magnesium aluminate spinel (space group Fd-3m), interstitial gold atom / r²SCAN / Bader charge of the Au atom (defect charge +5) 1.66 e / Bader charge of the Au atom (defect charge +4) 1.40 e / Bader charge of the Au atom (defect charge +3) 1.11 e / Bader charge of the Au atom (defect charge +2) 0.73 e / Bader charge of the Au atom (defect charge +1) 0.25 e / Bader charge of the Au atom (defect charge -1) -0.98 e
ordered Mg0.75Cd0.25Te (space group P-43m), gold dopant on a magnesium site, an ordered alloy / r2SCAN+rVV10 (remark: this charge state isn't settled) / Bader charge of the Au atom (defect charge +1) -0.14 e
cristobalite-like germanium diselenide (space group I-42d), gold dopant on a germanium site / r2SCAN+rVV10 / Bader charge of the Au atom (defect charge +2) 0.13 e / Bader charge of the Au atom (defect charge +1) 0.09 e / Bader charge of the Au atom (defect charge 0) 0.12 e / Bader charge of the Au atom (defect charge -1) 0.10 e / Bader charge of the Au atom (defect charge -2) 0.06 e / Bader charge of the Au atom (defect charge -3) -0.01 e